First-principles data

According to MACE-MPA-0 (machine-learned potential), Cd2HgSe2Te in Cm has a volume of 32.5 Å³/atom. According to GW (G0W0@PBE), tetragonal B3N2P in I-4m2, No. 119 has a theoretical band gap of 2.16 eV. At the DD-PBE0 level, tetragonal Mg2SSe in P-4m2, No. 115 shows a theoretical band gap of 4.36 eV. According to GFN1-xTB (tight binding), Ge5Si3 in Pm (+3.6% biaxial strain in the (001) plane) has a lowest optical phonon at the zone centre (negative if imaginary) of 59.19 cm⁻¹. At the DFT-HSE06 level, orthorhombic Sr2CdO3 in Immm, No. 71 (on the lattice of Ca2CdO3) shows a theoretical smallest direct gap of 1.712 eV. According to HSEsol, orthorhombic GaAlBN3 in Imm2, No. 44 has a theoretical smallest direct gap of 4.649 eV and a hole mass (harmonic mean over directions) of 0.626 m_e. At the DFT-r2SCAN level, hexagonal Ru2Ge in P-62m, No. 189 shows a density of states within about 0.2 eV of the Fermi level of 0.751 states/eV per atom. According to DFT (LDA), Cu2AlGaSe2Te2 in C2 has a mean electron mass of 0.06 m_e. According to DFT-r2SCAN, monoclinic LuInSe2 in Cm, No. 8 (remark: without LO-TO splitting) has a top optical phonon of 168 cm-1. At the DFT-PBEsol level, rhombohedral AgGaTe2 in R3m, No. 160 shows an energy of formation of -0.14 eV/atom. In experiments on AgGaTe2 (I-42d), the formation enthalpy is -119.6 kJ/mol (298 K, EMF). At the DFT-r2SCAN level, cubic K2LiAlH6 in Fm-3m, No. 225 (+0.8% biaxial strain in the (001) plane) shows a lowest optical phonon at the zone centre (negative if imaginary) of 151.3 cm⁻¹, a mean electronic relative permittivity of 3.255, a long-wavelength refractive index (mean over directions) of 1.804 and a birefringence (extraordinary less ordinary index) of -0.007. At the DFT (LDA) level, trigonal InGa3Te3Se in P3m1, No. 156 (+1.5% biaxial strain in the (0001) plane) shows an energy relative to the unstrained cell of 3.515 meV/atom and a mean in-plane stress, positive in tension of 1.288 GPa. At the DFT-HSE06 level, tetragonal Zn2LaSi2 in P4/mmm, No. 123 (on the lattice of Mg2LaSi2) shows a density of states within about 0.2 eV of the Fermi level of 0.258 states/eV per atom. According to DFT-PBEsol, trigonal AlB2P2Sb in P3m1, No. 156 (on the lattice of GaB2P2Sb) has a theoretical band gap of 0.25 eV. At the PET-OMat-S (machine-learned potential) level, rhombohedral Al7N2P4As in R3m, No. 160 shows an elastic constant C44 of 40.07 GPa, a Poisson's ratio (Hill average) of 0.294, a Vickers hardness (empirical estimate) of 6.449 GPa, a longitudinal speed of sound in a polycrystal of 7.325 km/s, a transverse speed of sound in a polycrystal of 3.955 km/s and an elastic Debye temperature of 501.0 K. At the DFT-r2SCAN level, triclinic In3Au6BiSb2 in P1, No. 1 shows a mean distance from Bi to its 6 nearest neighbours of 2.953 Å.